r2SCAN with HSE06 band edges gives the B vacancy in B6O (boron suboxide) [R-3m, no. 166] (lattice site 18h, frac. coords 0.16 0.84 0.14, in the growth limit where the defect forms most readily) an energy of formation for net charge +2 with the electron chemical potential at the VBM of 5.20 eV, an energy of formation for net charge +1 with the electron chemical potential at the VBM of 4.27 eV, an energy of formation for net charge 0 with the electron chemical potential at the VBM of 4.72 eV, an energy of formation for net charge -1 with the electron chemical potential at the VBM of 6.19 eV and an energy of formation for net charge -2 with the electron chemical potential at the VBM of 9.24 eV.
hybrid DFT (HSE06) predicts that F substituting for Se in SrCuScSe3 [P21/m, no. 11] (Wyck. 2e, frac. coords [0.55, 0.25, 0.84]) has a charge-state transition level (+/0) referenced to the VBM of 1.27 eV and a charge-state transition level (+/0) under the CBM of 0.03 eV.
DFT (r2SCAN) predicts that Ru2FeAl(111) [Fm-3m, no. 225] (terminated by half a plane of Al, with Ru beneath) has a surface formation energy of 3.1 J/m^2.
DFT (r2SCAN) predicts that the (0001) surface of Cu2O3 [R-3c] (ending in Cu over 3 O) has a surface formation energy of 1.2 J/m^2.
DFT (r2SCAN) predicts that LiNb13O33(100) [C2/m, no. 12] (terminated by half a plane of O, with Nb, O, half a plane of O, NbO, O, half a plane of O and NbO2 beneath, from the bulk band edges) has a conduction band minimum below the vacuum level of 4.0 eV.
DFT (r2SCAN) gives Ni3O4 [Fd-3m, no. 227] a calculated electronic band gap of 0.0 eV.
DFT (r2SCAN) predicts that a self-trapped electron in KSi2P3 [C2/c] (remark: no self-trapped carrier was found) has a polaron stabilization energy of 0.00 eV.
DFT (r2SCAN) predicts that K3NdV2O8(10-1) [P21/m, no. 11] (KO3-terminated, with KV beneath) (remark: 4f levels left out) has an energy of occupied surface states above the valence band maximum of 0.17 eV and an azimuthally averaged tensile surface stress of 0.7 N/m.
r2SCAN+rVV10 with HSE06 band edges predicts that Al substituting for Zn in CdZn3Te4 [P-43m, no. 215] has a charge-state transition level (+/0) referenced to the VBM of 2.02 eV and a charge-state transition level (+/0) under the CBM of 0.02 eV.
r2SCAN with HSE06 band edges gives Br substituting for S in BaRh2Ge4S6 [Pbca, no. 61] (8c site at fractional coordinates (0.0, 0.55, 0.0), growth optimized for forming this defect) a ΔHf (EF = E_VBM + Eg/2) of 0.89 eV.
r2SCAN+U gives Y2VO5(20-1) [C2/c, no. 15] (O-terminated, with O beneath) a calculated band gap at the surface of 1.17 eV.
r2SCAN with HSE06 band edges gives Mg substituting for Na in RbNaZn2P2 [P-3m1, no. 164] (remark: further charges may be stable) a charge-state transition level (+/0) referenced to the VBM of 1.59 eV and a charge-state transition level (+/0) under the CBM of 0.02 eV.
DFT (r2SCAN) predicts that a vacancy of In next to a vacancy of O in bixbyite In2O3 [Ia-3] (remark: the host may rearrange around v_In–v_O(+3); the host may rearrange around v_In(+1)) has a binding energy Eb (> 0 is attractive) for V(In)⁺ + V(O)²⁺ ⇌ (V(In)-V(O))³⁺ of 0.78 eV.
RPA+ on HSE06's orbitals gives Pt migration by the interstitial mechanism in ZnS (zinc-blende, charge 0) (remark: this method missed its lab check) a three-dimensional diffusion barrier of 1.05 eV.
hybrid DFT (HSE06) predicts that monoclinic potassium yttrium tungstate(001) (O-terminated, with O and O beneath, from the bulk band edges) has an ionization potential (IP) of 8.6 eV.
r2SCAN+U gives Ni(VO)2(PO4)2 [P21/c, no. 14] a formation enthalpy of -2.4 eV per atom.
r2SCAN with HSE06 band edges gives Er substituting for Hf in orthorhombic-I hafnium oxide [Pbca, no. 61] a spectral width of the emission at room temperature (e⁻ capture, initial q = 0) of 0.65 eV.
DFT (r2SCAN) predicts that a random alloy of GdAl0.5Ga0.5O3 [Pnma, no. 62] has a formation enthalpy of -3.3 eV per atom.
DFT (r2SCAN) predicts that the neutral Sc vacancy in Sc3Rh5B2 [P4/mbm, no. 127] (Wyckoff 2a, (x, y, z) = (0, 0, 0), Sc-rich chemical potentials) has an energy of formation with atoms fixed at their unrelaxed positions of 4.04 eV and a change in total magnetization of 0.0 μB.
DFT (r2SCAN) gives ZrNi4Ag(100) [F-43m, no. 216] (terminated by half a plane of Ag, with 2 Ni beneath) a surface formation energy of 2.3 J/m^2.
hybrid DFT (HSE06) predicts that a Ba interstitial in monoclinic barium orthotitanate (remark: further charges may be stable) has a zero-phonon line energy E_ZPL for capture of a hole by the defect with charge +1 of 4.69 eV, a reorganization energy for hole capture by the q = +1 defect of 1.10 eV, an average phonon energy for hole capture in charge state +1 of 65 meV, a HR factor S, lower limit (h⁺ capture, charge state +1) of 16.8, a classical NMP hole-capture barrier (initial charge state +1) of 2.92 eV and a luminescence band maximum for radiative capture of a hole by the defect with charge +1 of 3.59 eV.
r2SCAN+rVV10 with HSE06 band edges predicts that O substituting for Sb in InAl2Sb3 [Cc, no. 9] (on the 4a site, fractional coordinates 0.13, 0.09, 0.39) (remark: further charges may be stable) has a charge-state transition level (+/−) referenced to the VBM of 0.38 eV, a charge-state transition level (+/−) under the CBM of 1.23 eV, a charge-state transition level (−/3−) referenced to the VBM of 1.50 eV and a charge-state transition level (−/3−) under the CBM of 0.12 eV.
DFT (r2SCAN) predicts that CsCl-type HoAu(111) (terminated by half a plane of Au, with Ho beneath) has a work function of 3.1 eV.
r2SCAN+rVV10 predicts that a random alloy of Sb1.25Y0.75S3 [Pnma, no. 62] has a mean atomic volume of 23 Å3/atom.